BiSbTe3, atomically thin sheet by PBE0@PBE => calculated minimum direct band gap 2.005 eV
ordered MgS0.5Se0.5 (space group P3m1, trigonal) by DFT-PBE => calculated minimum direct band gap 2.753 eV
GeSi2O6 (space group C2, monoclinic), -0.8% uniaxial strain along [001] by HSE06@PBE => calculated minimum direct band gap 6.691 eV
Hf2GeSiO8 (space group Pm), +4.5% shear strain between [001] and [010] by HSE06@PBE => calculated minimum direct band gap 4.454 eV